* hydroxylated anatase TiO2(001), with 4.7 terminal OH per nm², Ti atom (in Cl3Ti; bonded to 3 Cl, and to 2 O of the surface) of the adsorbed product of the step O-H* + TiCl4 → O-TiCl3* + HCl, coverage 0.78 per nm²: HSE06 ΔSCF on r2SCAN+rVV10 geometries (remark: not checked against measurements; the real surface's full reconstruction is left out; the product may have lower forms; less sure for a transition metal in a compound) ΔE_B(Ti 2p3/2) relative to Ti bound to 4 Cl in TiCl4(g) -1.76 eV